Calculated properties

compound  case  theory  remark  result
β-Si3N4(0001) with 6.0 OH and 6.0 NH per nm²  etch step (*N)2(*NH)SiF + HF(g) → (*N)2SiF2···*NH2 (HF adding across the Si-N back bond (to *NH)), 1.50 nm² cell  r2SCAN+rVV10  the surface is metastable, as it has a lower form; charges from the smooth valence density  Bader charge Q_B (reacting Si, TS) 3.14 e; Bader charge Q_B (reacting N, TS) -1.85 e; Bader charge Q_B (reacting F, TS) -0.83 e; Bader charge Q_B (reacting H, TS) 0.55 e
amorphous SiO2 with 4.1 OH per nm²  reaction O-[C4H12NSi]* + Hf(OiPr)4 → O-Hf(OiPr)3* + [C4H12NSi]OiPr (Hf(OiPr)4 = tetraisopropoxohafnium) at a full inhibitor layer of bis(dimethylamino)dimethylsilane (bound by SiMe2(NMe2)2 + H* → SiC4H12N* + C2H7N; 2.1 per nm²), less one molecule per cell,, 1.45 nm² cell  r2SCAN+rVV10  an unconfirmed saddle; one patch of a glass that a learned potential made; the reference layer relaxed to a lower form; the slab has a lower form  q_B(reacting Si, TS) from Bader charge analysis 3.07 e; q_B(reacting Hf, TS) from Bader charge analysis 2.65 e